Calculated properties

K3RbSr4Bi4 [I4mm] by HSE06 -> formation energy from the elements -0.78 eV/atom
TiTe [P-6m2] by AM05 (remark: doubtful: it includes the strain energy of another functional's geometry) -> formation energy from the elements -0.69 eV/atom